crystal & case & theory & remark & energy relative to adsorbed H [eV] \\
\hline
subsurface H interstitial in Ru(10-10) & the most weakly bound atom of an adsorbed layer of 10.1 H atoms/nm² (7 per cell), with the others left on the surface, most stable site up to 2.15 Å deep & RPBE on rescaled rev-vdW-DF2 geometries & the same calculation in rev-vdW-DF2 missed its lab check on pure metals & 0.82 \\